Computed values

Task: estimate the GGA-PBE result for Sc2InAlN4 (C2/m).
Answer: cell parameter a 10.35 Å, lattice parameter b 3.179 Å and c lattice constant 5.527 Å

Task: estimate the GGA-PBEsol result for a B atom occupying a C lattice site (next to 6 Zr) in trigonal Zr3TaAl2C2 (P3m1, no. 156) (substitution level 1/8).
Answer: cell parameter a 3.241 Å, c lattice constant 14.35 Å, mean distance between the dopant and its 6 nearest neighbours 2.305 Å and change in cell volume per atom 0.906 %

Q: What does GGA-PBE give for monoclinic LaLuO3 (P2_1/m, no. 11)?
A: The cell parameter a is 5.881 Å, the lattice parameter b is 3.753 Å, the c lattice constant is 6.618 Å, the theoretical density is 8.230 g/cm³, the nearest-neighbor distance averaged over all atoms is 2.242 Å and the β angle of the conventional unit cell is 90.90 deg.

Q: What does GGA-PBEsol give for an O atom occupying a N lattice site in orthorhombic TaWCN (Pmm2, no. 25) (25% O-doped, at a (001) biaxial strain of -2% (ordered structure's axes))?
A: The cell parameter a is 2.791 Å, the lattice parameter b is 2.862 Å, the c lattice constant is 5.111 Å, the mean distance between the dopant and its 6 nearest neighbours is 2.202 Å and the change in cell volume per atom is 0.088 %.

Q: What does r²SCAN give for W2MoSi6 (C2/m)?
A: The cell parameter a is 8.442 Å, the lattice parameter b is 3.208 Å and the c lattice constant is 9.627 Å.

Q: What does PBE+D3(BJ) give for Nb2Se3Te (P3m1)?
A: The cell parameter a is 3.472 Å and the c lattice constant is 12.46 Å.

Task: estimate the GGA-PBEsol result for an isolated sheet of TiPtSe2Te2.
Answer: cell parameter a 3.779 Å and thickness excluding van der Waals radii 8.585 Å

Q: What does GGA-PBEsol give for a S atom occupying a Cl lattice site in rock-salt CsCl (Fm-3m, no. 225) (substitution level 1/16)?
A: The cell parameter a is 6.893 Å, the mean distance between the dopant and its 6 nearest neighbours is 3.474 Å and the change in cell volume per atom is 0.205 %.

Q: What does GGA-PBEsol give for tetragonal ordered Li0.8Na0.2F (I4/mmm, no. 139)?
A: The cell parameter a is 2.984 Å and the c lattice constant is 20.53 Å.

Q: What does PBE+D3(BJ) give for a Cl atom occupying a S lattice site in 1T-PtSSe (25% Cl substitution)?
A: The cell parameter a is 3.684 Å, the c lattice constant is 4.868 Å, the mean distance between the dopant and its 3 nearest neighbours is 2.585 Å and the change in cell volume per atom is 3.706 %.

Q: What does r²SCAN give for an O atom occupying a C lattice site in trigonal TiMo3C2N2 (P-3m1, no. 164) (25% O substitution)?
A: The cell parameter a is 2.886 Å, the c lattice constant is 11.35 Å, the mean distance between the dopant and its 6 nearest neighbours is 2.262 Å and the change in cell volume per atom is 0.067 %.

Task: estimate the GGA-PBE result for monoclinic Hf3Zr3CN5 (Cm, no. 8).
Answer: cell parameter a 12.27 Å, lattice parameter b 3.189 Å and c lattice constant 7.793 Å